Computed values

CsTlCu2Cl4 (space group I222), (010) surface, 11.9 Å film
functional: DFT-PBEsol
CBM depth below vacuum: 2.54 eV

Sn3Te2S4, nanosheet
functional: TPSS
CBM depth below vacuum: 5.15 eV

monoclinic Cu2HgIn2S5 (space group Cm), (010) slab, 5.9 Å slab
functional: DFT (r2SCAN)
CBM depth below vacuum: 4.66 eV

trigonal ordered CsYS1.5Te0.5 (space group P3m1), (11-20) slab, 6.2 Å slab
functional: DFT (r2SCAN)
CBM depth below vacuum: 2.00 eV

ordered In0.25Ga0.75Se0.75S0.25, Fe_Ga defect (next to 1 In, 1 S and 2 Se) in a sheet, substitution level 1/12
functional: HISS
CBM depth below vacuum: 5.04 eV

monoclinic LiAuS2 (space group C2/m), (100) slab, 13.4 Å slab
functional: SCAN
CBM depth below vacuum: 5.41 eV

orthorhombic CdAs2 (cadmium diarsenide) (space group Pna21), (100) slab, 10.3 Å slab
functional: DFT (r2SCAN)
CBM depth below vacuum: 3.46 eV

monoclinic ordered Hf0.5Zr0.5Se1.5Te0.5 (space group C2/m), nanosheet, 3 layers thick
functional: r²SCAN-L
CBM depth below vacuum: 5.08 eV

orthorhombic InCdBr3 (space group Pnma), (010) slab, 8.1 Å slab
functional: HISS
CBM depth below vacuum: 2.57 eV

tetragonal SnGe2 (space group I41/amd), (001) slab, 13.5 Å thick hydrogen-passivated film
functional: DFT (LDA)
CBM depth below vacuum: 3.79 eV

monoclinic Tl2Se5 (space group C2/m), (110) slab, 12.3 Å slab
functional: hybrid DFT (HSE06)
CBM depth below vacuum: 3.03 eV

tetragonal K2CdSiTe4 (space group I-42m), (100) slab, 12.7 Å slab
functional: DFT (r2SCAN)
CBM depth below vacuum: 3.84 eV

KBS2 (space group R-3c), (10-11) surface, 10.7 Å film
functional: DFT (r2SCAN)
CBM depth below vacuum: 2.54 eV

monoclinic SrLaAgSe3 (space group P21/m), (100) slab, 7.6 Å slab
functional: DFT-PBEsol
CBM depth below vacuum: 3.75 eV

monoclinic SbSe2 (space group C2/m), nanosheet, 2 layers thick
functional: DFT (LDA)
CBM depth below vacuum: 4.12 eV

HgSbP (space group P3m1), (11-20) surface, 5.8 Å film
functional: EV93
CBM depth below vacuum: 3.33 eV

tetragonal HgS (mercury sulfide) (space group P42/mnm), (001) slab, 12.5 Å slab
functional: r²SCAN+D3(BJ)
CBM depth below vacuum: 5.11 eV

orthorhombic Rb3TaSe2Po2 (space group Fmm2), (110) slab, 8.5 Å slab
functional: DFT (LDA)
CBM depth below vacuum: 3.23 eV

cubic PtS2 (platinum disulfide) (space group Fd-3m), (001) slab, 12.5 Å slab
functional: TPSS
CBM depth below vacuum: 5.34 eV

KZnP, (11-20) thin film, ~10 Å thick, indexed on the ordered crystal's axes
functional: HISS
CBM depth below vacuum: 2.19 eV

monoclinic MnGeCl4 (space group C2/m), nanosheet, 2 layers thick
functional: r²SCAN+rVV10
CBM depth below vacuum: 3.70 eV

hexagonal CaAlAsO (space group P63mc), (11-20) slab, 3.9 Å slab
functional: DFT (LDA)
CBM depth below vacuum: 2.66 eV

orthorhombic TlTaSe3 (space group Pnma), (001) slab, 7.4 Å slab
functional: r²SCAN+D3(BJ)-ATM
CBM depth below vacuum: 4.72 eV

monoclinic SrPSe3 (space group P21/c), (110) slab, 9.2 Å slab
functional: HSE12
CBM depth below vacuum: 4.94 eV